Computed values

cubic Cs2LiGaF6 (Fm-3m) / DFT (PBEsol) / formation enthalpy -2.81 eV atom⁻¹
Lu2O2Se (P-3m1) / r2SCAN+rVV10 / formation enthalpy -3.41 eV atom⁻¹
hcp elemental cadmium / r2SCAN meta-GGA (remark: doubtful) / Fermi-surface average of vF 12.73 10⁵ m/s
monoclinic SiTeH2 (Cm) / r2SCAN+rVV10 (remark: doubtful: it relaxed to a cell whose proportions differ from the given one's by over 8%) / average volume per atom 24.2 Å³/atom
LiScAlBiO6 (R3) / AM05 / average volume per atom 11.2 Å³/atom
orthorhombic ordered Zr0.5Ti0.5GeO4 (Immm), at 5 GPa / rev-vdW-DF2+U / calculated VBM–CBM gap 1.55 eV
Ti2MoSi6 (C222) / PET-OMAD-S (machine-learned potential) (remark: without LO-TO splitting) / highest phonon wavenumber at q = 0 (without LO–TO splitting) 392 cm-1
monoclinic KRbLaYTe4 (P2/m), under biaxial strain of +0.8% in the (001) plane / HSE06 hybrid DFT / calculated VBM–CBM gap 2.18 eV
orthorhombic Mo2WTiSi4 (Pmm2) / HSE12 / average volume per atom 14.6 Å³/atom
hexagonal KC (P-62m) / DD-PBE0 / calculated Eg^dir 6.881 eV
monoclinic Y2Mn2CSi2 (C2/m), at 1.5 GPa / DFT (PBEsol) (remark: without LO-TO splitting) / highest phonon wavenumber at q = 0 (without LO–TO splitting) 762 cm-1
monoclinic Cu2HgSnSTe3 (Cm) / r2SCAN meta-GGA / average DOS within approximately ±0.2 eV of the Fermi level 0.062 states/eV per atom